Simulation summary

stepped Si(001)-(2×1) with nonrebonded SB steps, H-terminated except at the reaction site, reaction SiH3Cl(g) → SiH2Cl* + H* (dissociative adsorption) at two neighbouring atoms of a step's edge (bare Si and bare Si), 4.73 nm² simulation cell | transition-state theory on HSE06-D3(BJ)//r2SCAN+rVV10 (remark: r2SCAN+rVV10 missed its lab check on barriers; a spin crossing wasn't calculated; its electronic state is in doubt) | log10 of the rate constant of crossing the barrier in s⁻¹ (from the adsorbed state, 800 °C): 11.7 | log10 of the rate constant of crossing the barrier in s⁻¹ (from the adsorbed state, 1000 °C): 11.8